Calculated properties

Mo1 Ni7 (space group P-6m2), neutral Ni vacancy (site 1 of 3), 24-atom cell, Mo-rich by r2SCAN -> defect formation enthalpy ΔH_f 1.44 eV
O3 V1 Zn1(001) slab (space group Pnma), 7.5 Å film by HSE06 (remark: doubtful) -> calculated E_gap 0.93 eV
La4 O4 Sb3 (space group C2), neutral La vacancy (site 2 of 3), 33-atom cell by PBEsol -> average outward displacement of the defect's nearest neighbors 0.321 Å, maximum host-atom displacement 0.754 Å
delta′-dititanium nitride (space group I4_1/amd), vanadium incorporated on the Ti sublattice, 12.5% V by r2SCAN -> cell length a 4.111 Å, length of lattice vector c 8.758 Å, average bond length at the dopant site (3 nearest neighbors) 1.998 Å, relative change in volume per atom -1.938 %
Sr2CdPAs (space group Cmc21), (110) surface, 12.6 Å film by MS0 (remark: doubtful: it includes the strain energy of another functional's geometry) -> surface energy σ 0.89 J m-2
Cu4 Hf3 Si2 (space group P-62m), neutral Hf-on-Cu antisite defect (12-fold site), 27-atom cell by r2SCAN -> average outward displacement of the defect's nearest neighbors 0.063 Å, maximum host-atom displacement 0.155 Å
zincblende gallium(III) antimonide (space group F-43m), Ta incorporated on the Ga sublattice, 6.25% Ta by r2SCAN -> cell spin magnetic moment 2 μB, largest atomic spin magnetic moment 1.214 μB
Ni5 Ti1 (space group F-43m) by OFR2 -> calculated E_gap 0.00 eV
Al6 Ca1 Ir1 (space group P4/mmm) by r2SCAN -> theoretical density 4.255 g/cm3, nearest-neighbor distance averaged over all atoms 2.614 Å, cell length a 4.216 Å, length of lattice vector c 8.656 Å, average bond length from Al to its 5 closest atoms 2.648 Å
Cu2 Pt7 (space group P-31m), Mn incorporated on the Cu sublattice, 1 in 6 by r2SCAN -> cell length a 4.744 Å, length of lattice vector c 6.768 Å, average bond length at the dopant site (12 nearest neighbors) 2.728 Å, relative change in volume per atom 0.572 %
In2 N1 P1 (space group P3m1), As incorporated on the N sublattice (site 1 of 3), 1 in 9 by r2SCAN -> cell length a 3.893 Å, length of lattice vector c 19.18 Å, average bond length at the dopant site (4 nearest neighbors) 2.628 Å, relative change in volume per atom 3.116 %
Ca3 Ge1 In3 Pd2 (space group P31m), neutral In vacancy, 27-atom cell by r2SCAN -> density of states N(E) averaged over approximately E_F ± 0.4 eV 0.407 states/eV per atom